Calculated properties

Fr3Cu3Ta2S8 in C2 was studied in r2SCAN+rVV10, where its mean Bader basin volume V_Bader of Fr equals 41.4 Å³, its mean Bader basin volume V_Bader of Cu equals 13.9 Å³, its mean Bader basin volume V_Bader of Ta equals 13.9 Å³ and its mean Bader basin volume V_Bader of S equals 31.1 Å³.
Within r²SCAN, Sc4CoAg in F-43m is found to have a mean Bader basin volume V_Bader of Sc of 14.4 Å³, a mean Bader basin volume V_Bader of Co of 29.6 Å³ and a mean Bader basin volume V_Bader of Ag of 29.1 Å³.
Within r2SCAN+U, Na2CaUCl8 in P2/m is found to have a mean Bader basin volume V_Bader of Na of 9.6 Å³, a mean Bader basin volume V_Bader of Ca of 13.7 Å³, a mean Bader basin volume V_Bader of U of 19.1 Å³ and a mean Bader basin volume V_Bader of Cl of 35.8 Å³.
Rb2HfO3 in Cmcm was studied in r²SCAN, where its mean Bader basin volume V_Bader of Rb equals 25.4 Å³, its mean Bader basin volume V_Bader of Hf equals 11.5 Å³ and its mean Bader basin volume V_Bader of O equals 17.8 Å³.